DFT results

| compound | symmetry | method | result |
|---|---|---|---|
| Hf2 N1 Nb1 Zr1 | No. 123 | DFT (r2SCAN) | nearest neighbours (Hf–N) 2.21 Å; nearest neighbours (Zr–N) 2.27 Å; nearest neighbours (Zr–Nb) 3.13 Å |
| In1 Pd2 Sc2 | No. 127 | DFT (r2SCAN) | nearest neighbours (Sc–Pd) 2.71 Å; nearest neighbours (Pd–In) 2.95 Å |
| Se19 Ti20 | No. 1 | DFT (r2SCAN) | nearest neighbours (Ti–Se) 2.52 Å |
| Hf1 O4 Sn1 | No. 119 | DFT (r2SCAN) | nearest neighbours (Sn–O) 2.05 Å; nearest neighbours (Hf–O) 2.06 Å |